First-principles data

1. Pt12ZnIn3 (space group P4/mmm, tetragonal): DFT-r2SCAN Im ε_inter at ħω = 0.5 eV 29, Im ε_inter at ħω = 0.75 eV 31, Im ε_inter at ħω = 1 eV 31, Im ε_inter at ħω = 1.25 eV 25, Im ε_inter at ħω = 1.5 eV 26, Im ε_inter at ħω = 2 eV 43
2. Gd3FeGaS7 (space group P63): DFT-r2SCAN E above hull 8 meV atom⁻¹, cohesive energy 5.10 eV/atom, crystal density 5.43 g/cm³
3. RaMnF6 (space group R-3m): r2SCAN+U ⟨V_Bader⟩(Ra) 26.3 Å3, ⟨V_Bader⟩(Mn) 6.2 Å3, ⟨V_Bader⟩(F) 14.0 Å3
4. Hf2CuZn (space group Fm-3m, cubic): DFT-r2SCAN avg. Bader charge (Hf) 1.21 e, avg. Bader charge (Cu) -1.25 e, avg. Bader charge (Zn) -1.17 e
5. LiBaUTe3 (space group Cmcm, orthorhombic): r2SCAN+rVV10 net magnetization 0.17 T, degree of spin polarisation at the Fermi energy 100 %
6. K3Ag2PbCl9 (space group P-3m1, trigonal): r2SCAN+rVV10 first-neighbor distance r(Ag–Cl) 2.56 Å, first-neighbor distance r(Pb–Cl) 2.67 Å, first-neighbor distance r(K–Cl) 3.32 Å
7. Rb2MoBrCl6 (space group P1, triclinic): r2SCAN+U+rVV10 net magnetization 0.037 T
8. Y2FeIr4B4 (space group Fmmm, orthorhombic): DFT-r2SCAN B 2p orbital occupancy per atom 2.5, occupied B 2p band centre relative to EF -4.48 eV
9. CrNb2Te2Se4 (space group P1, triclinic): DFT-HSE06 calculated VBM–CBM gap 0.0 eV
10. BaRuAs (space group P4/nmm): r2SCAN+rVV10 V/N 29 Å³ per atom
11. Cs4TlCa3Br12 (space group Im-3m, cubic): r2SCAN+rVV10 net spin moment 0.0 μB per atom
12. SrLaAuSe3 (space group Cmcm, orthorhombic): r2SCAN + spin-orbit coupling valence-band split-off energy 0.16 eV, valence-band spin splitting 0.00 meV, VB spin-splitting coefficient α 0.00 eV Å, spin-orbit-induced spin splitting in the conduction band 0.00 meV, spin-splitting parameter α of the conduction band 0.00 eV Å